compound & space group & case & theory & remark & result \\
\hline
a-In-Ga-O (cation ratio In:Ga = 1:1) & - & O atom (bonded to 3 In and 1 Ga; 2.72 Å from the defect) at an O vacancy holding two H (charge +2; as one H on metal and a hydroxyl; the missing O was bonded to 3 Ga; nearest metals Ga at 1.9 Å, Ga at 2.0 Å, Ga at 2.4 Å, In at 3.3 Å and Ga at 3.3 Å) & r²SCAN & not checked against measurements; a learned potential made the glass; without the cell's charged background, about 0.2 eV higher per unit of positive charge; with the core hole its sign may differ & initial-state ΔBE(O 1s) vs. the O mean in the defect-free film 0.21 eV; initial-state O 1s core-level shift (CLS) from the same atom's binding energy in the pristine structure 0.17 eV \\
LaCl3(10-10) slab & - & reaction La(tfac)* + Cl* + Htfac(g) → La(tfac)2* + HCl(g) (tfac = trifluoroacetylacetonate) at a top La atom (originally bonded to 8 Cl), 1.96 nm² supercell & HSE06-D3(BJ)//r2SCAN+rVV10 & not checked against measurements & ligand-uptake reaction energy -0.05 eV \\
wurtzite GaN & - & In–Be defect pair (In_Ga–Be_i), charge +2, Cs symmetry, local vibrational mode: the 3rd highest of 5, in a phonon gap & r²SCAN & its lab check passed, but had no case like this & harmonic frequency ω 488 cm^-1 \\
amorphous HfO2 bearing 6.7 OH groups per square nanometer & - & Si atom (in SiH3; bonded to 3 H, and to O of the surface) of reacted SiH3Cl (split into SiH3 (on O) and Cl (on Hf)), surface coverage 0.84 nm⁻² & PBEsol ΔSCF on r2SCAN+rVV10 geometries & its lab check passed, but had no case like this; one small patch, and a learned potential made the glass; other products may be lower & Si 2p3/2 core ionization energy (relative to the vacuum level of the surface with no adsorbate, calibrated using one experimental peak) 105.74 eV \\
SiO2 on Si(001) & - & Si dangling bond (backed by three Si, a centre of the Pb family) near the interface, 0.9 Å into the Si from interface 1, total charge 0, reaction: Si-F + H2O → Si-OH + HF & HSE & one path at one site in one model; the products have a lower arrangement; not checked against measurements & back-reaction barrier, Eb,rev 0.83 eV \\
clean Pd(111) surface & - & C atom (bonded to 3 H and O) of intact adsorbed MeOH, surface coverage 0.95 nm⁻² & PBEsol ΔSCF on r2SCAN+rVV10 geometries & not checked against measurements & core-level C 1s binding-energy shift (relative to C bonded to 3 H and O in gaseous MeOH, after adding the adsorbate-free surface's work function) -1.38 eV \\
CuAu-ordered AlGaAs2 & - & Sr replacing Ga, ordered phase of the alloy & HSE & a lower state may be missing; a further charge may be stable; not checked against measurements & maximum stable charge state, q_max 1 e; lowest value of q among the stable charge states -1 e \\
TiCp2 adsorbed on Si/Ti-terminated Ti5Si3(0001) & - & - & r2SCAN+rVV10//rev-vdW-DF2 & the same calculation in rev-vdW-DF2 missed its lab check; run without spin, with rev-vdW-DF2's change with spin added; the program warned about an electronic state & E_form (ref. Ti(s), CH4(g), H2(g)) 8.38 eV \\
germanium vacancy near the interface of HfO2/SiO2 on Si0.75Ge0.25(001) coherently strained to Si & - & distance into Si0.75Ge0.25 from interface 4 of 7.3 Å, interface 4 being the lower (001) face of Si0.75Ge0.25 against SiO2, neighbours 1 Ge + 3 Si & TASK & one site in one model; one charge is only metastable; a nearby site is lower; a lower state of another sort isn't counted; the defect moves or rebonds away from this site; not converged with the cell's size; the same calculation in HSE06 missed its lab check & (+1/0) charge transition level above the VBM of Si0.75Ge0.25 -0.26 eV \\
(Al, P)-codoped t-HfO2 (P42/nmc) with dopants on 3.12% and 3.12% of cation sites, respectively & - & zero stress, one Hf30AlPO64 special quasirandom structure (SQS) & r2SCAN+rVV10 & not checked against measurements; the tetragonal cell is distorted, and is tetragonal only on average & shortest edge length of the pseudo-cubic unit cell 5.040 Å; middle pseudocubic lattice parameter 5.041 Å; longest edge of the pseudocubic cell 5.176 Å \\
cubic BN & No. 216 & interstitial Pt atom, atoms exchanged with reservoirs of the pure elements & HSE & a lower state may be missing; the guest may have taken a host atom's site; not converged with the cell's size; a hybrid suits this metal reservoir poorly; not checked against measurements & midgap formation energy 18.96 eV; equilibrium charge state for a mid-gap Fermi level 0.00 e; defect formation energy at the valence band maximum (q = +1) 16.31 eV; defect formation energy at the valence band maximum (q = 0) 18.96 eV; defect formation energy at the valence band maximum (q = -1) 22.57 eV \\
NH3* → NH2* + H* on Rh(111) precovered with 1.3 hfac nm⁻² & - & 1.57 nm² cell, hfac: hexafluoroacetylacetonate & r2SCAN+rVV10//rev-vdW-DF2 & not checked against measurements; the slab's lower magnetic state isn't used & reaction energy with each species adsorbed separately 0.39 eV \\
MgO & Fm-3m & Li on Mg's site next to a vacancy of Mg, charge -1, spin 1, about C2v symmetry, nucleus: Mg with 6 O at 2.03 to 2.15 Å, 2.1 Å from the atom with the most spin, mean of 2 alike & HSE & the isotropic part lacks core polarization & principal value of A(²⁵Mg) with the lowest magnitude 0.98 MHz; principal value of A(²⁵Mg) with the second-largest magnitude 1.40 MHz; principal value of A(²⁵Mg) with the greatest magnitude 1.42 MHz \\
amorphous In-Ga-Zn-O (In:Ga:Zn = 4:1:1) & - & O atom (bonded to 3 In and 1 Ga; 2.52 Å from the defect) at interstitial H (charge -1; as a hydroxyl; nearest metals Zn at 2.3 Å, In at 2.6 Å, In at 2.6 Å, Zn at 2.9 Å and In at 3.0 Å) & r²SCAN & such values missed their lab check; a learned potential made the glass; it may ionize in a larger cell; metals trap two of the electrons, and in HSE06 such forms are almost never as stable as charge +1; the sign means little, as η is near 1 & ¹⁷O quadrupole coupling constant (C_Q) -2.76 MHz; electric-field-gradient (EFG) asymmetry η 0.96 \\
cubic AlIr & No. 221 & vacancy-mediated Ta diffusion, Ir-site substitutional–vacancy pair, vacancy also on the Ir site & optB86b-vdW on r2SCAN geometries & not checked against measurements & solute–vacancy binding energy (positive = attractive) 0.00 eV \\
bixbyite Y2O3 & - & Ca–Zr defect pair (Ca_Y–Zr_Y), charge -1, spin 1/2, on the Y site with 6 O at a mean 2.28 Å and the Y site with 6 O at a mean 2.28 Å, about C1 symmetry, nucleus: Zr with 6 O at 2.14 to 2.29 Å, part of the defect and with the most spin & r2SCAN on HSE06 geometries & - & N↑ − N↓ in the atom's Voronoi cell 0.228 electrons \\
a-In-Zn-O (cation ratio In:Zn = 1:3) & - & O atom (bonded to 1 In and 3 Zn; 3.13 Å from the defect) at an O vacancy (charge 0; the missing O was bonded to 2 In and 1 Zn; nearest metals Zn at 1.2 Å, In at 1.9 Å, In at 2.1 Å, Zn at 3.2 Å and Zn at 3.4 Å) & r²SCAN & such values missed their lab check; a learned potential made the glass & ¹⁷O quadrupole coupling constant (C_Q) 2.22 MHz; electric-field-gradient (EFG) asymmetry η 0.67 \\
the reaction Al(CH3CH(CH2)CH3)3I* → Al(CH3CH(CH2)CH3)2I* + CH3CH(CH2)CH3* on Al-terminated D023-ZrAl3(110) & - & - & harmonic transition-state theory on RPBE//rev-vdW-DF2 & an earlier saddle may be higher; the saddle is mainly another motion than the bond's breaking & log10 of the reverse rate constant in s⁻¹ at 300 °C, per site at unit coverages 0.6 \\
third intermediate in the aqueous cleavage of the Ge-N bond of GeF3-NHGe(OH)3 (a cluster model of the oxidised surface of a nitride of Ge) by HCl & - & 3 further explicit waters, etchant at 1 mol/L, its parts already together, associative path; at this point: adduct & B3LYP-D4/C-PCM & - & Ge-N bond distance (bond to the leaving group) 2.044 Å \\
clean TiN(100) surface after addition of 16.8 Cl/nm² & - & recoil ejection of TiCl3 from the surface, COM kick to TiCl3 along the outward normal, E_recoil = 2.662 eV, 3 Ti-Cl bonds to slab, group's Ti at depth 1.69 Å from topmost atom, A_cell = 0.71 nm², T = 0 K, one run & r2SCAN molecular dynamics & may be off, as the trajectory didn't conserve energy well & maximum substrate atom displacement at the moment of TiCl3 escape 0.34 Å \\
gaseous Ti(OMe)4(NHMe2) & - & name: (dimethylamine)tetramethoxotitanium & G0W0@ωB97X-D3(BJ)//ωB97X-D3(BJ) & not checked against measurements & ionisation energy of occupied level 7, counted from the highest, degenerate levels grouped 13.4 eV; ionisation energy of occupied level 8, counted from the highest, degenerate levels grouped 14.1 eV; ionisation energy of occupied level 9, counted from the highest, degenerate levels grouped 14.2 eV; ionisation energy of occupied level 10, counted from the highest, degenerate levels grouped 14.3 eV; ionisation energy of occupied level 11, counted from the highest, degenerate levels grouped 14.4 eV; ionisation energy of occupied level 12, counted from the highest, degenerate levels grouped 14.5 eV \\
dried amorphous SiO2, with strained, exposed Si and 1.4 free OH per nm² & - & reaction O-H* + Si2Cl6 → O-Si(SiCl3)Cl2* + HCl (first ligand exchange; SiCl3 = trichlorosilyl), cell area 1.45 nm² & transition-state theory on HSE06-D3(BJ)//r2SCAN+rVV10 with a ωB97M-V cluster correction & r2SCAN+rVV10 missed its lab check on barriers; one patch of a glass that a learned potential made & log10(r/s⁻¹) per free site from the gas at 1 Torr and 100 °C -1.8; log10(r/s⁻¹) per free site from the gas at 1 Torr and 200 °C -1.7; log10(r/s⁻¹) per free site from the gas at 1 Torr and 300 °C -1.6; log10(r/s⁻¹) per free site from the gas at 1 Torr and 400 °C -1.5 \\
cubic CoSi2 & No. 225 & randomly distributed substitutional Cu on Co sites, Co-site fraction 17%, overall site fraction 5.8/100 & r2SCAN on PBEsol geometries & - & N(EF) 0.23 states/(eV atom) \\
cubic HfN & No. 225 & vacancy-mediated Sn diffusion, Hf-site substitutional–vacancy pair, vacancy also on the Hf site & PBEsol on r2SCAN geometries & the same calculation in r2SCAN missed its lab check & Ea for diffusion at constant cv 4.01 eV \\
orthorhombic Mo2C & No. 60 & Au impurity, rich limits from the elemental reference phases or the onset of spontaneous vacancy formation, neglecting secondary compound phases & PBEsol on r2SCAN geometries & not checked against measurements & Q_int (equilibrium, Mo-rich, from the most stable site) 4.65 eV; Q_int (equilibrium, C-rich, from the most stable site) 4.95 eV \\
monoclinic ZrO2 (P21/c) alloyed with Y and Mo at 6.25% and 3.12% of the metal sites, respectively & - & zero stress, one Zr29Y2MoO64 special quasirandom structure (SQS) & r2SCAN+rVV10 & - & mean strain-clamped static permittivity, electronic plus ionic 20.5; smallest principal component of the clamped static dielectric tensor 16.4; middle eigenvalue of the static dielectric tensor at fixed strain 21.6; largest principal static dielectric constant at fixed strain 23.5 \\
monoclinic Al7BN8 & No. 8 & interstitial Ru atom, ordered alloy, elemental reference states for all atomic chemical potentials & HSE & a lower state may be missing; a hybrid suits this metal reservoir poorly; not checked against measurements & defect formation energy at the valence band maximum (q = -2) 12.22 eV \\
orthorhombic TiSi & No. 62 & interstitial Br atom, minimum-energy configuration, Br_Si plus kicked-out Si, Br coordination 5 Ti + 2 Si, off-lattice host Si & r²SCAN & - & d_min(Br-Ti) 2.32 Å; d_min(Br-Si) 2.86 Å; Br–vacancy distance (vacancy on the nearest ideal Si site) 0.55 Å \\
amorphous In-Ga-Zn-O (In:Ga:Zn = 1:1:2) & - & In atom (bonded to 5 O; 2.81 Å from the defect) at an O vacancy holding two H (charge +2; as one H on metal and a hydroxyl; the missing O was bonded to 1 In, 1 Ga and 2 Zn; nearest metals Zn at 2.0 Å, Zn at 2.0 Å, In at 2.2 Å, Ga at 2.4 Å and Zn at 3.4 Å) & LAK on r2SCAN geometries & such values missed their lab check, which had only other elements; a learned potential made the glass & ¹¹⁵In quadrupolar coupling constant C_Q -286 MHz \\
amorphous In-Ga-Zn oxide (In:Ga:Zn = 3:1:1) & - & O atom (bonded to 2 In and 1 Ga; 2.44 Å from the defect) at interstitial H (charge +1; as a hydroxyl; nearest metals Zn at 2.4 Å, In at 2.6 Å, In at 2.7 Å, In at 2.8 Å and In at 3.4 Å) & r²SCAN & not checked against measurements; a learned potential made the glass; without the cell's charged background, about 0.2 eV higher per unit of positive charge; with the core hole its sign may differ & initial-state ΔBE(O 1s) vs. the O mean in the defect-free film -0.20 eV; initial-state O 1s core-level shift (CLS) from the same atom's binding energy in the pristine structure 0.06 eV \\
S adsorbed on clean Nb(110), coverage 3.3 nm⁻² & - & reaction S(g) → S(surface), 0.92 nm² supercell & RPBE//r2SCAN+rVV10 & r2SCAN+rVV10 missed its lab check & ΔEr averaged over coverage from 0 to this value -6.04 eV \\
cubic Al & No. 225 & pair of substitutional copper (replacing aluminum) and interstitial oxygen atoms, 4.43 Å pair in a 108-site cell, 1 host atom common to both first shells, O–Al coordination number 4 & RPBE on rescaled r2SCAN geometries & not checked against measurements; may not be converged with the k-mesh & binding energy (positive for attraction) 0.002 eV \\